Calculated properties

GGA-PBEsol run on zinc-blende SiC, germanium substituting for carbon, charge state q = 0 finished: on-site force constant of Ge (in any direction) = 25.1 eV/Å²